PBEsol gives the band of the bend of OH bonded to Hf and Si (one mode per cell) at the reacting site before the step O-H* + O-Hf(OH)3* → (O)2Hf(OH)2* + H2O (earlier: HfCl4 binds at O-H and loses Cl as HCl, then H2O replaces the grafted group's Cl with OH, releasing HCl (three times)) on amorphous SiO2 surface model (OH coverage = 4.1 nm⁻²) (cell area 1.5 nm²) (remark: not checked against measurements; one small patch, and a learned potential made the glass) an out-of-plane IR intensity per cell of 62 km/mol.